Calculations on one Li atom on free-standing pristine monolayer GaSe (where it lands) with r²SCAN+rVV10 (remark: the spin state depends on the k-mesh) yield a local magnetic moment on the Li atom from Hirshfeld partitioning of 0.04 μB and a N↑ − N↓ of 1 μB.
Calculations on single lithium adatom on suspended monolayer MoTe₂ (1H polytype) without defects (where it lands) with r²SCAN+rVV10 (remark: the spin state depends on the k-mesh) yield a local magnetic moment on the Li atom from Hirshfeld partitioning of 0.00 μB and a N↑ − N↓ of 1 μB.
With r²SCAN+rVV10, we obtain for single lithium adatom on a suspended pristine graphene membrane (at the transition state for passing through) (remark: the spin state depends on the k-mesh) a local magnetic moment on the Li atom from Hirshfeld partitioning of 0.00 μB and a N↑ − N↓ of 0 μB.